6H-carborundum (P6$_{3}$mc, No. 186) | DFT-HSE06 | theoretical band gap 2.9 eV [lab value: band gap 3.0 eV (6H, indirect)]
CaSn2O3 (Pnma) | HSE06+D3 | theoretical band gap 2.0 eV